HSE06 ΔSCF on r2SCAN geometries run on ZB gallium arsenide, Cu_Ga–Se_As center, charge -1, atom: Se with 1 Cu at 2.46 Å and 3 Ga at 2.50 Å, part of the defect (remark: such values missed their lab check, which had only other elements; one k-point can split like atoms by about 0.3 eV) finished: Se 3d BE shift referenced to the selenium-on-arsenic defect with charge +1 = -0.73 eV
PBEsol ΔSCF on r2SCAN geometries run on zinc-blende ZnSe (space group F4̄3m, no. 216), point defect V_Se, charge 0, atom: Se with 4 Zn at 2.38 to 2.48 Å, 4.0 Å from the defect (remark: such values missed their lab check, which had only other elements) finished: ΔBE(Se 3d) vs. defect-free bulk = 0.15 eV
PBEsol ΔSCF on HSE06+D3(BJ) geometries run on non-crystalline HfO₂ on top of a single WSe₂ monolayer, Se atom (bonded to 3 W at 2.49 to 2.50 Å; 3.5 Å from the defect's centre; 1.4 Å into the monolayer WSe2 from the other interface) at a Se vacancy (charge 0; 1.6 Å into the monolayer WSe2 from the interface) in a stack (remark: atoms' shifts narrowly missed their lab check; one small model of the interface) finished: EB(Se 3d, with defect) − EB(Se 3d, same atom without defect) = -0.09 eV, initial-state part of the defect-induced Se 3d BE shift (same atom, with vs. without the defect) = -0.09 eV, core-hole screening contribution to the Se 3d shift with respect to the same atom in the absence of the defect = 0.00 eV